Computed values

When RuO4 adsorbed on a full inhibitor layer of butanoic acid (bound by nPrCOOH + OH* → C4H7O2* + H2O; 0.7 per nm²) on methylated amorphous SiO2 (a model of SiOCH), with 2.8 Si-CH3 and 1.4 OH per nm² (1.45 nm² cell) is calculated with r2SCAN+rVV10 (remark: not checked against measurements; one patch of a glass that a learned potential made; the slab may have a lower form), the molecular E_ads, negative for exothermic adsorption is -0.46 eV.